Simulation summary

Calculations on ScAlN2 in P-4m2 (+2% biaxial strain in the (001) plane) with LC-ωPBE yield a calculated band gap of 8.44 eV. Calculations on Al<sub>2</sub>As<sub>8</sub>Ga<sub>3</sub>In<sub>3</sub> in R3m (using the In<sub>3</sub>Ga<sub>3</sub>Al<sub>2</sub>Sb<sub>8</sub> cell parameters) with DFT-r2SCAN yield a calculated band gap of 0.00 eV. With DFT-HSE06, we obtain for CuHfMgZn in F-43m a calculated band gap of 0.00 eV. With M05-2X, we obtain for Zn5CdTe6 in P31m a calculated band gap of 4.68 eV.